First-principles data

Formula, Space group, Theory, Bulk/shear modulus ratio, Longitudinal elastic wave velocity (v_l) [km/s], Shear sound velocity [km/s], Debye velocity [km/s], Debye temperature (Θ_D) [K], Minimum lattice thermal conductivity κ_min [W/m-K]
Cs3Nb2Br9, P6_3/mmc, r²SCAN+rVV10, 1.74, 2.48, 1.41, 1.57, 145, 0.29